HSE06 gives Pb<sub>2</sub>Ge<sub>3</sub>HgTe<sub>6</sub> (C2/m, No. 12) a density of states within about 0.4 eV of the Fermi energy of 0.246 states/eV per atom.

PBEsol predicts that Ag<sub>4</sub>Cu<sub>5</sub>Al<sub>3</sub> (P3m1, No. 156) has a density of states within about 0.4 eV of the Fermi energy of 0.263 states/eV per atom.

BEEF-vdW predicts that La2Y4Au4ZnAgIn6 (Imm2) has a density of states within about 0.4 eV of the Fermi energy of 0.520 states/eV per atom.

PBEsol gives Ti2TaMoC3 (P-1) (P-1 order with 60% unlike pairs) a density of states within about 0.4 eV of the Fermi energy of 0.417 states/eV per atom and an E<sub>rel</sub> (reference: P-1 ordering, 80% unlike pairs) of -4.320 meV per atom.

LDA (VWN) gives CrPt5P (P4/mmm) (spins up-up-down) a density of states within about 0.4 eV of the Fermi energy of 0.805 states/eV per atom, a spin polarization near the Fermi level of 21.13 %, a largest local magnetic moment (spin contribution) of 2.931 μ_B and a relative energy (ferromagnetic start = 0) of 81.67 meV per Cr atom.

r²SCAN gives Mo<sub>15</sub>Ru (Pm-3m, No. 221) a density of states within about 0.4 eV of the Fermi energy of 0.758 states/eV per atom.

mBEEF predicts that Sc8Te3Se (Amm2) has a density of states within about 0.4 eV of the Fermi energy of 0.800 states/eV per atom.

r²SCAN gives Sc<sub>2</sub>FeZn<sub>4</sub>Ge<sub>2</sub> (I4/mmm, No. 139) (ferromagnetic) a density of states within about 0.4 eV of the Fermi energy of 0.340 states/eV per atom, a spin polarization near the Fermi level of -13.59 % and a largest local magnetic moment (spin contribution) of 2.559 μ_B.

WC gives WTiSi<sub>2</sub>C<sub>4</sub> (P3m1, No. 156) (20% unlike-species pairs, P3m1 ordering) (remark: doubtful: the average over energy may be far from the value at the Fermi level itself, and can even change the other way) a density of states within about 0.4 eV of the Fermi energy of 0.282 states/eV per atom.

r²SCAN gives Sc<sub>3</sub>Ni<sub>2</sub>Cu (P-3m1, No. 164) a density of states within about 0.4 eV of the Fermi energy of 0.664 states/eV per atom.

r²SCAN+rVV10 predicts that TaMo<sub>2</sub>PtSe<sub>8</sub> (P2/m, No. 10) has a density of states within about 0.4 eV of the Fermi energy of 0.573 states/eV per atom.

PBEsol gives Magnéli phase Ti<sub>9</sub>O<sub>17</sub> (+1% (010) biaxial strain) a density of states within about 0.4 eV of the Fermi energy of 0.509 states/eV per atom, a strain energy of 2.324 meV per atom and an average in-plane stress (tensile positive) of 3.407 GPa.

HSE06 gives IrNi<sub>3</sub>Cu<sub>2</sub> (P-3m1, No. 164) a density of states within about 0.4 eV of the Fermi energy of 0.292 states/eV per atom, a spin polarization near the Fermi level of -42.59 % and a largest local magnetic moment (spin contribution) of 1.176 μ_B.

r²SCAN predicts that MoGa (I41/amd) (on the lattice of CrGa) has a density of states within about 0.4 eV of the Fermi energy of 0.629 states/eV per atom.

LDA gives TaW3Se8 (P-6m2) (+0.8% biaxial strain in the (0001) plane) a density of states within about 0.4 eV of the Fermi energy of 0.208 states/eV per atom.

SCAN gives MgMnCu<sub>4</sub>Zn<sub>2</sub> (P4/mmm, No. 123) a density of states within about 0.4 eV of the Fermi energy of 0.304 states/eV per atom and a largest local magnetic moment (spin contribution) of 3.948 μ_B.

LAK predicts that C<sub>18</sub>H<sub>12</sub>CuS<sub>12</sub> (P-1, No. 2) has a density of states within about 0.4 eV of the Fermi energy of 0.135 states/eV per atom.

r²SCAN gives CuPTe3 (P42/mnm) (-1.5% biaxial strain in the (001) plane) a density of states within about 0.4 eV of the Fermi energy of 0.441 states/eV per atom, a strain energy of 2.827 meV per atom and an average in-plane stress (tensile positive) of -1.145 GPa.

HSE06 predicts that Al<sub>6</sub>PSb<sub>5</sub> (Pmmm, No. 47) (at 6 GPa) has a density of states within about 0.4 eV of the Fermi energy of 0.377 states/eV per atom.

TASK gives Ga (R-3m, No. 166) a density of states within about 0.4 eV of the Fermi energy of 0.183 states/eV per atom.

M06-SX gives La<sub>4</sub>In<sub>5</sub>Te<sub>13</sub> (Pbam, No. 55) a density of states within about 0.4 eV of the Fermi energy of 0.127 states/eV per atom.

MS0 predicts that LaCuSb<sub>2</sub>O<sub>7</sub>Cl (P4/mmm, No. 123) has a density of states within about 0.4 eV of the Fermi energy of 0.222 states/eV per atom and a largest local magnetic moment (spin contribution) of 0.000 μ_B.

r²SCAN predicts that Mn<sub>2</sub>Pd<sub>12</sub>BiSb (I4/mmm, No. 139) (spin-paired calculation) has a density of states within about 0.4 eV of the Fermi energy of 1.307 states/eV per atom and an E − E<sub>FM</sub> (FM-initialized reference) of 3263 meV per Mn atom.

PBEsol predicts that Ba<sub>3</sub>Al<sub>3</sub>CdAu<sub>4</sub> (Cm, No. 8) has a density of states within about 0.4 eV of the Fermi energy of 0.448 states/eV per atom.

PBEsol gives Ni<sub>2</sub>CoCuIn<sub>8</sub> (P422, No. 89) a density of states within about 0.4 eV of the Fermi energy of 0.573 states/eV per atom.

OFR2 predicts that Ti3TaCo4Al4 (Pmm2) has a density of states within about 0.4 eV of the Fermi energy of 0.985 states/eV per atom.

PBEsol+SOC predicts that PuCo<sub>2</sub>Si<sub>2</sub> (Fmmm, No. 69) has a density of states within about 0.4 eV of the Fermi energy of 1.476 states/eV per atom, a largest local magnetic moment (spin contribution) of 4.389 μ_B and a largest orbital moment magnitude on any atom of 2.384 μ_B.

LDA gives Nb2Sn3SSe9 (P3m1) (+4.5% biaxial strain in the (0001) plane, other dimensions held) a density of states within about 0.4 eV of the Fermi energy of 0.393 states/eV per atom.

GAM gives RaIrPtO<sub>6</sub> (P-31m, No. 162) a density of states within about 0.4 eV of the Fermi energy of 0.636 states/eV per atom and a total energy with respect to the P312-ordered phase of 15.26 meV per atom.

r²SCAN predicts that MgNi<sub>2</sub>Te<sub>3</sub> (P6<sub>3</sub>22, No. 182) has a density of states within about 0.4 eV of the Fermi energy of 0.583 states/eV per atom.

r²SCAN gives Cu<sub>9</sub>Zn<sub>2</sub> (C2/m, No. 12) a density of states within about 0.4 eV of the Fermi energy of 0.280 states/eV per atom.

PBEsol predicts that Ta<sub>3</sub>V<sub>7</sub>FeAl (P3m1, No. 156) has a density of states within about 0.4 eV of the Fermi energy of 0.993 states/eV per atom.